Calculated properties

optB86b-vdW gives CrZn4Ir4 (Cm) (remark: doubtful: it includes the strain energy of another functional's geometry) a mixing energy relative to CrIr8 and CrZn8 in the I4/mmm structure of -66.29 meV atom⁻¹.